DFT results

Crystal	Space group	Theory	Remark	Bulk modulus [GPa]
CuAlSiO4	Imma	DFT-PBEsol	-	209
CoIn2	#140	DFT-HSE06	doubtful	103
Ta3MoV2C6	#99	PET-OMat-S (machine-learned potential)	-	300
Y4VP2Se	#10	DFT-PBEsol	-	76
Pt4SiGe3	Pm	PET-OMAD-S (machine-learned potential)	-	166
TiMoCu2	#44	DFT-PBEsol	-	181
SrCdIn2Sn	I4mm	SevenNet-0 (machine-learned potential)	-	32
BaSrAg	#107	PET-MAD-S 1.6 (machine-learned potential)	-	19
Ti6Al2C	P4/mmm	DFT-HSE06	-	144
Mg3Nb2O8	#12	MACE-MPA-0 (machine-learned potential)	-	104
Ti3NbC4	#166	SevenNet-0 (machine-learned potential)	-	269
NbPd3Zn2	#123	MACE-MPA-0 (machine-learned potential)	-	152
Cd3MgS2Te2	R3m	DFT-PBEsol	-	47
BNbO4	I41/amd	PET-OMAD-S (machine-learned potential)	-	259
LiCuHgSnS4	#82	MACE-MPA-0 (machine-learned potential)	-	44
Pd2AuCu2	#12	PET-OMat-S (machine-learned potential)	-	150
CsBe4As3	#123	DFT-PBEsol	-	49
ordered Cs0.5Rb0.5MgP	#99	PET-OMAD-S (machine-learned potential)	-	24
Cs2SnCl4I2	#139	PET-OMAD-S (machine-learned potential)	-	10
Co5Si	#65	DFT-r2SCAN	doubtful	183
In2S2Se	#71	PET-MAD-S 1.6 (machine-learned potential)	-	48
LaAuZn2Sn	I4mm	SevenNet-l3i5 (machine-learned potential)	-	66
ordered Cd0.5Hg0.5Se0.25Te0.75	#156	DFT-PBEsol	-	43
ordered CaZnS1.5Se0.5	#6	PET-OMat-S (machine-learned potential)	-	47